Simulation summary

With rev-vdW-DF2, we obtain for an ordered monolayer of the carboxylic acid C12H24O3 (R-COOH → RCOO* + ½ H2, R = 11-hydroxyundecyl) on bare Ru(0001) surface (Γ = 5.29 molecules nm⁻², 1/cell) (remark: this kind of calculation missed its lab check) a monolayer thickness d between the uppermost atoms of the uncoated substrate and of the molecules, neglecting H of 17.6 Å.

With r2SCAN-D4//ωB97X-D3(BJ), we obtain for gaseous GeH(OMe)3 (name: trimethoxygermane) (remark: not checked against measurements; the ion is at best metastable) an EA (adiabatic) of -0.05 eV and a first VDE of the corresponding monoanion of 1.84 eV.

Calculations on Ti on Hf's site in monoclinic HfO2 (P21/c) (neutral, 1e20 defects/cm³, averaged over directions) with HSE06 (partly with r2SCAN force constants) + T-matrix and Boltzmann transport (remark: the same calculation in r2SCAN missed its lab check; the host's anharmonic force constants fit less well than usual) yield a κ_lat(200 K) of 18.9 W m-1 K-1, a κ_lat(400 K) of 9.01 W m-1 K-1 and a κ_lat(600 K) of 6.12 W m-1 K-1.

With CCSD(T)//ωB97X-D3(BJ), we obtain for the gas-phase dissociative ionization e⁻ + InCl2(SMe) → InCl(SMe)⁺ + Cl + 2 e⁻ (remark: not checked against measurements) a thermochemical threshold Eth(0 K) of 11.18 eV.

Calculations on a Zn atom (bonded to 4 O; 2.60 Å from the defect) at interstitial H (charge -1; as a hydroxyl; nearest metals Zn at 2.6 Å, In at 2.8 Å, In at 2.9 Å, In at 3.1 Å and In at 3.1 Å) in amorphous In-Ga-Zn oxide (In:Ga:Zn = 5:1:3) with r2SCAN (remark: not checked against measurements; a learned potential made the glass; metals trap two of the electrons, and in HSE06 such forms are almost never as stable as charge +1; includes a lasting rearrangement of the glass; without the cell's charged background, about 0.2 eV higher per unit of positive charge; with the core hole its sign may differ) yield an initial-state ΔBE(Zn 1s) vs. the Zn mean in the defect-free film of 0.06 eV and a Zn 1s binding energy shift without final-state effects, relative to the same atom in the absence of the defect of 0.12 eV.

Calculations on an O atom (bonded to 2 In and 1 Ga; 2.95 Å from the defect) at interstitial H (charge -1; as a hydroxyl; nearest metals Ga at 2.4 Å, Zn at 2.7 Å, In at 2.7 Å, In at 2.9 Å and Ga at 2.9 Å) in amorphous InGaZnO4 of low density (4.75 g/cm³) with r2SCAN (remark: not checked against measurements; a learned potential made the glass; it may ionize in a larger cell; metals trap two of the electrons, and in HSE06 such forms are almost never as stable as charge +1; without the cell's charged background, about 0.2 eV higher per unit of positive charge; with the core hole its sign may differ) yield an initial-state ΔBE(O 1s) vs. the O mean in the defect-free film of -0.27 eV and an O 1s binding energy shift without final-state effects, relative to the same atom in the absence of the defect of -0.36 eV.

Calculations on the reaction N-H* + Ru(dmbd)(CO)3 → N-Ru(CO)3(dmbd·H)* (Ru(dmbd)(CO)3 = tricarbonyl(2,3-dimethylbutadiene)ruthenium) on amorphous Si3N4 with 4.3 NH2 and 4.3 NH per nm² (1.16 nm² cell) with ωB97M-V//r2SCAN+rVV10 (remark: r2SCAN+rVV10 missed its lab check on barriers; a lower path may exist; its edge-sharing tetrahedra may be unusually reactive; one patch of a glass that a learned potential made; the slab has a lower form) yield an Ea from the adsorbed state of 2.06 eV and an ETS relative to the separated reactants of 1.22 eV.

Calculations on an isolated neutral Fe–Ta atom pair (lowest state identified, spin-unrestricted SCF) with scalar-relativistic LDA (remark: unlike r2SCAN's) yield a number of excess majority-spin electrons at a distance of 0.4 Å of 3 and a number of excess majority-spin electrons at a distance of 0.7 Å of 1.

With HSE06 on r2SCAN geometries, we obtain for an O atom (bonded to 1 In, 2 Ga and 1 Zn; 2.84 Å from the defect) at interstitial H (charge -1; as H on metal; nearest metals Zn at 1.8 Å, In at 1.9 Å, Zn at 2.8 Å, Ga at 3.0 Å and Zn at 3.2 Å) in a-In–Ga–Zn–O with cation ratio In:Ga:Zn = 1:2:1 (remark: such values missed their lab check; a learned potential made the glass; usually not the lowest form at this charge; includes a lasting rearrangement of the glass; the sign means little, as η is near 1) a C_Q (e²qQ/h) of ¹⁷O of -2.21 MHz.

Calculations on Au substituted at the Zr position in non-crystalline Ni50Zr50 (averaged over the different sites) with RPBE on r2SCAN geometries (remark: the same calculation in r2SCAN missed its lab check; a learned potential made the glass; only 1 site gave a value; sites were chosen for an easy hop of the host's atom) yield an activation energy of the vacancy hop relative to that of Zr itself (difference in barriers minus vacancy binding) of 0.47 eV.

Calculations on an O atom (bonded to 3 Hf at 2.06 to 2.11 Å; 4.9 Å into the monoclinic HfO2(001) from the electrode's outer plane) in a stack of Ti3AlC(001)/m-HfO2(001)/Ti3AlC(001) stack with PBEsol ΔSCF on r2SCAN geometries (remark: atoms' shifts narrowly missed their lab check; one small model of the interface; the stack's own moments are left out; the shift's zero is unsure by a few tenths of an eV) yield an O 1s peak shift towards higher binding energy from the average position in monoclinic HfO2(001) at 3 to 5.5 Å from the metal surface of -0.03 eV, an initial-state component of the O 1s binding-energy shift, referenced to the average peak position in m-HfO2(001) between 3 and 5.5 Å from the metal of -0.07 eV and a final-state contribution to the O 1s core-level shift relative to the mean line 3 to 5.5 Å from the metal in monoclinic HfO2(001) of 0.04 eV.

Calculations on Mg-substituted polar orthorhombic Hf0.5Zr0.5O2 with Mg on 3.12% of cation sites and 1.56% of the O sites vacant to compensate it (single-domain (111) epitaxial film at +3% in-plane biaxial strain, single Zr16Hf15MgO63 SQS, 1 ∥ long axis, 3 ∥ polarization defined relative to the fluorite phase) with LDA (remark: not checked against measurements) yield an e33 of -1.13 C m⁻², an e31 of -1.73 C m⁻², an e32 of -1.64 C m⁻², an e15 of -0.26 C m⁻² and an e24 of 0.97 C m⁻².

Calculations on the reaction Si-O + H2O → Si-OH + H-O of one molecule with one Si-O bond in vitreous Si4O5N2 (lowest of all such bonds tested) with PBE0-D3(BJ) on r2SCAN+rVV10 geometries (remark: the same calculation in r2SCAN+rVV10 missed its lab check on reaction energies; a learned potential made the glass) yield a reaction energy relative to the gas-phase molecule and the pristine glass (negative = exothermic) of -1.16 eV.

With HSE06 ΔSCF on r2SCAN geometries, we obtain for the P_Ge–V_Si pair in zinc-blende Si0.5Ge0.5 (an ordered alloy, charge +1, atom: P with 3 Si at 2.29 to 2.31 Å, part of the defect) (remark: such values missed their lab check, which had only other elements; one k-point can split like atoms by about 0.3 eV) a P 2p binding energy minus that of phosphorus substituting for germanium in charge state +1 of -1.25 eV.

Calculations on the gas-phase reaction GaCl2(NEtMe) → GaHCl2 + MeN=CHMe with PBE0-D3(BJ) (remark: not checked against measurements) yield a reaction enthalpy at 298 K of 117.3 kJ/mol and a reaction entropy change at 298 K, 1 bar of 164 J/(mol K).

With rev-vdW-DF2, we obtain for one Mg atom in Rh(111) (substitutional site, top surface layer) a height h of Mg above the top atoms of the bare surface of 0.42 Å, a Δr(Mg) relative to the lattice site of 0.42 Å, a shortest d(Mg–Rh) of 2.75 Å, an atoms-in-molecules (AIM) charge of magnesium of 1.45 e and a maximal displacement magnitude among host atoms of 0.03 Å.